Calculated properties

When orthorhombic PaBN (Cmcm) is calculated with r2SCAN (remark: with spin-orbit coupling), the energy above the convex hull of competing phases is 41 meV atom⁻¹. When cubic Ba2ZrPoO6 (Fm-3m) is calculated with r2SCAN (remark: with spin-orbit coupling), the energy above the convex hull of competing phases is 37 meV atom⁻¹. When hexagonal CuFeSc2O5 (P-6m2) is calculated with r2SCAN+U, the energy above the convex hull of competing phases is 28 meV atom⁻¹. We ran r2SCAN+U on monoclinic RuV2O5 (P2/c) and found that its energy above the convex hull of competing phases is 66 meV atom⁻¹. When monoclinic Mg2Al2O5 (C2/m) is calculated with r2SCAN, the energy above the convex hull of competing phases is 36 meV atom⁻¹ and the atomisation energy per atom is 5.91 eV/atom. We ran HSE06 on orthorhombic TiB4O8 (Pnma) and found that its energy above the convex hull of competing phases is 82 meV atom⁻¹. We ran r2SCAN on cubic MnIrAs (F-43m) and found that its energy above the convex hull of competing phases is 127 meV atom⁻¹ and its N(E_F) is 0.42 per eV per atom. We ran r2SCAN on hexagonal Zr8NbPb3C6 (P6_3/mcm) and found that its energy above the convex hull of competing phases is 26 meV atom⁻¹, its atomisation energy per atom is 6.72 eV/atom and its N(E_F) is 0.23 per eV per atom.